crystal & symmetry & case & theory & remark & result \\
\hline
rhombohedral Ti4NbN5 & R-3m & uniaxially strained by +1.5% along [0001] & DFT (PBE) & - & mean density of states in a window of roughly ±0.2 eV centred on EF 0.391 states/eV per atom \\
Ge3C2 & Imm2 & at 4 GPa & GFN1-xTB (tight binding) & - & mean density of states in a window of roughly ±0.2 eV centred on EF 0.131 states/eV per atom \\
PtReS4 & P2/m & - & rev-vdW-DF2 & - & mean density of states in a window of roughly ±0.2 eV centred on EF 0.551 states/eV per atom \\
MoReS3Se & P3m1 & -3% uniaxial strain along [1-100] & DFT (r2SCAN) & - & mean density of states in a window of roughly ±0.2 eV centred on EF 0.354 states/eV per atom \\
hexagonal Sc2CoSiN4 & P-6m2 & - & DFT (PBE) & - & mean density of states in a window of roughly ±0.2 eV centred on EF 0.799 states/eV per atom; spin polarization around the Fermi energy -14.67 %; highest spin magnetic moment among all atomic sites 1.035 Bohr magnetons \\
monoclinic SbGa3PAs3 & Pm & - & PBE+SOC & - & mean density of states in a window of roughly ±0.2 eV centred on EF 0.157 states/eV per atom \\
tetragonal ScZnTlC2 & P-4m2 & - & RPBE & doubtful & mean density of states in a window of roughly ±0.2 eV centred on EF 0.269 states/eV per atom \\
orthorhombic InGaSb2 & Pmmn & under 8 GPa pressure & DFT (PBEsol) & - & mean density of states in a window of roughly ±0.2 eV centred on EF 0.408 states/eV per atom \\
ZrWMo2N4 & P2/m & +2% biaxial strain in the (010) plane & LDA (VWN) & - & mean density of states in a window of roughly ±0.2 eV centred on EF 0.469 states/eV per atom \\
HfMoS4 & P-6m2 & -0.5% biaxial strain in the (0001) plane & LDA+SOC & doubtful & mean density of states in a window of roughly ±0.2 eV centred on EF 0.131 states/eV per atom \\
tetragonal ZrNiAuIn & P4mm & - & DFT (PBEsol) & - & mean density of states in a window of roughly ±0.2 eV centred on EF 0.439 states/eV per atom; mean carrier speed at the Fermi energy 5.390 10⁵ m/s \\
monoclinic CoPdGeSi & Pm & - & DFT (PBE) & - & mean density of states in a window of roughly ±0.2 eV centred on EF 0.332 states/eV per atom \\
rock-salt NbN & - & - & DFT (r2SCAN) & - & mean density of states in a window of roughly ±0.2 eV centred on EF 0.432 states/eV per atom; mean carrier speed at the Fermi energy 8.993 10⁵ m/s \\
AlB2-type NbB2 & P6/mmm & ε_biax = +2.4% in the (0001) plane, all other strains zero & vdW-DF-cx & - & mean density of states in a window of roughly ±0.2 eV centred on EF 0.338 states/eV per atom; mean carrier speed at the Fermi energy 8.012 10⁵ m/s \\
Ga4N3P & P-6m2 & - & PBE+D3(BJ) & doubtful & mean density of states in a window of roughly ±0.2 eV centred on EF 0.020 states/eV per atom \\
InAl2BSb4 & P3m1 & - & MS2 & - & mean density of states in a window of roughly ±0.2 eV centred on EF 0.078 states/eV per atom \\